Within PET-OMat-S (machine-learned potential), Pd5CoGeSi2 in Amm2 (remark: without LO-TO splitting) is found to have a top zone-centre optical mode of 369 1/cm.